Simulation summary

At the r²SCAN level, a (11-2)-oriented Nb4 Ru1 Ta4 surface (C2/m) shows a surface energy of 2.8 J m-2.
According to r²SCAN+rVV10, a (012)-oriented Hg1 Se2 Y4 surface (Cmcm) has an E<sub>vac</sub> − E<sub>F</sub> of 3.6 eV.